crystal; space group; system; functional; result
orthorhombic AgInS2; -; at 300 K; r²SCAN; "a-axis lattice thermal conductivity 0.84 W/(m·K); phonon thermal conductivity along b 0.88 W/(m·K); κ_ph ∥ c 1.0 W/(m·K)"
Ca5Se6Sr; No. 12; at 600 K; r²SCAN+rVV10; "a-axis lattice thermal conductivity 4.5 W/(m·K); phonon thermal conductivity along b 4.3 W/(m·K); κ_ph ∥ c 4.6 W/(m·K)"
BaO2Sn; No. 14; at 300 K; r²SCAN; "lattice thermal conductivity 1.4 W/(m·K); lattice contribution to thermal conductivity in the isotopically pure limit 1.4 W/(m·K); polycrystalline lattice thermal conductivity (100 nm grain size) 1.1 W/(m·K); lattice thermal diffusivity 0.75 mm²/s; volumetric heat capacity at constant volume 1.84 MJ/(m³ K); heat-capacity-weighted anharmonic linewidth (% of frequency) 6.7"
AuCoS2; No. 194; at 600 K; r²SCAN; "lattice thermal conductivity 16 W/(m·K); lattice contribution to thermal conductivity in the isotopically pure limit 16 W/(m·K); polycrystalline lattice thermal conductivity (100 nm grain size) 9.6 W/(m·K); lattice thermal diffusivity 6.6 mm²/s; volumetric heat capacity at constant volume 2.37 MJ/(m³ K); heat-capacity-weighted anharmonic linewidth (% of frequency) 5.5"
CsS2Tb; No. 166; at 300 K; r²SCAN+rVV10; "a-axis lattice thermal conductivity 4.5 W/(m·K); phonon thermal conductivity along b 4.5 W/(m·K); κ_ph ∥ c 2.9 W/(m·K)"
CrMg2N3; No. 36; at 300 K; r²SCAN; "lattice thermal conductivity 27 W/(m·K); lattice contribution to thermal conductivity in the isotopically pure limit 27 W/(m·K); polycrystalline lattice thermal conductivity (100 nm grain size) 14 W/(m·K); lattice thermal diffusivity 11 mm²/s; volumetric heat capacity at constant volume 2.51 MJ/(m³ K); heat-capacity-weighted anharmonic linewidth (% of frequency) 1.1"
chalcopyrite BeP2Sn; -; at 600 K; r²SCAN; "a-axis lattice thermal conductivity 16 W/(m·K); phonon thermal conductivity along b 16 W/(m·K); κ_ph ∥ c 14 W/(m·K)"
AgCrO6Te; No. 9; at 600 K; r²SCAN; "a-axis lattice thermal conductivity 3.6 W/(m·K); phonon thermal conductivity along b 3.5 W/(m·K); κ_ph ∥ c 1.6 W/(m·K)"
KNaO3Ti; No. 15; at 600 K; r²SCAN; "lattice thermal conductivity 2.2 W/(m·K); lattice contribution to thermal conductivity in the isotopically pure limit 2.2 W/(m·K); polycrystalline lattice thermal conductivity (100 nm grain size) 2.0 W/(m·K); lattice thermal diffusivity 0.81 mm²/s; volumetric heat capacity at constant volume 2.72 MJ/(m³ K); heat-capacity-weighted anharmonic linewidth (% of frequency) 7.4"
MgSi23; No. 223; at 600 K; r²SCAN; "lattice thermal conductivity 4.3 W/(m·K); lattice contribution to thermal conductivity in the isotopically pure limit 4.3 W/(m·K); polycrystalline lattice thermal conductivity (100 nm grain size) 2.9 W/(m·K); lattice thermal diffusivity 2.4 mm²/s; volumetric heat capacity at constant volume 1.78 MJ/(m³ K); heat-capacity-weighted anharmonic linewidth (% of frequency) 2.3"
double perovskite Ca2O6SbSc; -; at 300 K; r²SCAN; "a-axis lattice thermal conductivity 6.7 W/(m·K); phonon thermal conductivity along b 6.7 W/(m·K); κ_ph ∥ c 7.2 W/(m·K)"
O3Pm2; No. 164; at 600 K; r²SCAN; "a-axis lattice thermal conductivity 2.8 W/(m·K); phonon thermal conductivity along b 2.8 W/(m·K); κ_ph ∥ c 2.7 W/(m·K)"
CrGe2NaO6; No. 15; at 300 K; r²SCAN+U; "a-axis lattice thermal conductivity 3.9 W/(m·K); phonon thermal conductivity along b 4.1 W/(m·K); κ_ph ∥ c 5.8 W/(m·K)"
Mg2MnAsO6; P1; at 600 K; r²SCAN+U; "a-axis lattice thermal conductivity 6.5 W/(m·K); phonon thermal conductivity along b 5.9 W/(m·K); κ_ph ∥ c 6.6 W/(m·K)"
AlCu2O7Sr2Y; No. 46; at 600 K; r²SCAN; "a-axis lattice thermal conductivity 1.2 W/(m·K); phonon thermal conductivity along b 1.9 W/(m·K); κ_ph ∥ c 2.4 W/(m·K)"
CaO8Zn7; No. 156; at 300 K; r²SCAN; "lattice thermal conductivity 13 W/(m·K); lattice contribution to thermal conductivity in the isotopically pure limit 13 W/(m·K); polycrystalline lattice thermal conductivity (100 nm grain size) 7.9 W/(m·K); lattice thermal diffusivity 4.7 mm²/s; volumetric heat capacity at constant volume 2.70 MJ/(m³ K); heat-capacity-weighted anharmonic linewidth (% of frequency) 1.6"
CdZnSe2; P-4m2; at 300 K; r²SCAN+rVV10; "lattice thermal conductivity 6.6 W/(m·K); lattice contribution to thermal conductivity in the isotopically pure limit 6.8 W/(m·K); polycrystalline lattice thermal conductivity (100 nm grain size) 3.5 W/(m·K); lattice thermal diffusivity 4.2 mm²/s; volumetric heat capacity at constant volume 1.57 MJ/(m³ K); heat-capacity-weighted anharmonic linewidth (% of frequency) 1.9"
AsCuO4Pb; No. 2; at 300 K; r²SCAN; "lattice thermal conductivity 1.7 W/(m·K); lattice contribution to thermal conductivity in the isotopically pure limit 1.7 W/(m·K); polycrystalline lattice thermal conductivity (100 nm grain size) 1.3 W/(m·K); lattice thermal diffusivity 0.81 mm²/s; volumetric heat capacity at constant volume 2.10 MJ/(m³ K); heat-capacity-weighted anharmonic linewidth (% of frequency) 2.7"
CrF6Ir; No. 148; at 300 K; r²SCAN+U; "a-axis lattice thermal conductivity 15 W/(m·K); phonon thermal conductivity along b 15 W/(m·K); κ_ph ∥ c 21 W/(m·K)"
Mg3VO4; P2/c; at 300 K; r²SCAN+U; "lattice thermal conductivity 23 W/(m·K); lattice contribution to thermal conductivity in the isotopically pure limit 24 W/(m·K); polycrystalline lattice thermal conductivity (100 nm grain size) 14 W/(m·K); lattice thermal diffusivity 7.1 mm²/s; volumetric heat capacity at constant volume 3.27 MJ/(m³ K); heat-capacity-weighted anharmonic linewidth (% of frequency) 0.66"
Lu2O4; No. 12; at 300 K; r²SCAN; "lattice thermal conductivity 21 W/(m·K); lattice contribution to thermal conductivity in the isotopically pure limit 21 W/(m·K); polycrystalline lattice thermal conductivity (100 nm grain size) 11 W/(m·K); lattice thermal diffusivity 7.7 mm²/s; volumetric heat capacity at constant volume 2.69 MJ/(m³ K); heat-capacity-weighted anharmonic linewidth (% of frequency) 1.1"
As2BaCo2O8; No. 148; at 300 K; r²SCAN+U; "lattice thermal conductivity 3.0 W/(m·K); lattice contribution to thermal conductivity in the isotopically pure limit 3.0 W/(m·K); polycrystalline lattice thermal conductivity (100 nm grain size) 2.4 W/(m·K); lattice thermal diffusivity 1.3 mm²/s; volumetric heat capacity at constant volume 2.38 MJ/(m³ K); heat-capacity-weighted anharmonic linewidth (% of frequency) 2.5"
MgO4V2; No. 88; at 300 K; r²SCAN+U; "a-axis lattice thermal conductivity 35 W/(m·K); phonon thermal conductivity along b 35 W/(m·K); κ_ph ∥ c 36 W/(m·K)"
In2AsP; P-4m2; at 300 K; r²SCAN+rVV10; "a-axis lattice thermal conductivity 39 W/(m·K); phonon thermal conductivity along b 39 W/(m·K); κ_ph ∥ c 36 W/(m·K)"